Computed values

Ca2SiO4 (Fddd, #70) by DFT (LDA) => electron band mass 0.49 m0
Y4SeS5 (P-1, #2) by DFT-r2SCAN => formation enthalpy -2.4 eV per atom
YLuSbTe (C2/m) by HISS => V/N 29 Å3/atom
Mn4ZrTa (F-43m, #216), constrained to the HfZrMn4 lattice by DFT-PBEsol => density of states within about 0.2 eV of the Fermi energy 1.245 states/eV per atom, spin polarization ratio near the Fermi energy 26.54 %, largest local magnetic moment (spin contribution) 0.884 Bohr magnetons
AgCNSe (Pnnm, #58) by DFT-r2SCAN => reciprocal of the direction-averaged inverse hole effective mass 0.696 m0
Si3C2 (Cm, #8), (001)-plane biaxial strain: -1.6% by PET-OMAD-S (machine-learned potential) => V/N 12 Å3/atom
Ba3B2Ti3O12 (P-62m, #189), (0001)-plane biaxial strain: +1.6%, cell clamped out of plane by PET-OMat-S+D3(BJ) (machine-learned potential) => elastic strain energy 6.408 meV atom⁻¹, average in-plane stress (tensile positive) 4.687 GPa
Pd3AuSn2 (P-3m1) by HISS => calculated E_gap 0.0 eV
Cd2MgAsClI2 (Pm, #6) by DFT-PBEsol (remark: doubtful) => static k value 9
W2AlC2 (Immm, #71) by HSE12s+SOC => density of states within about 0.2 eV of the Fermi energy 0.262 states/eV per atom
Pt2ZnSi2 (C2/m, #12) by rev-vdW-DF2 => calculated E_gap 0.0 eV
CuHg7 (Fmmm, #69) by PET-OMAD-S (machine-learned potential) => formation enthalpy 0.1 eV per atom